Within HSE06, Ac2O3 (Cmcm) is found to have a calculated least direct gap of 4.89 eV. trigonal InMg2N (P-3m1, #164) was studied in PBEsol, where its formation energy equals -0.5 eV per atom.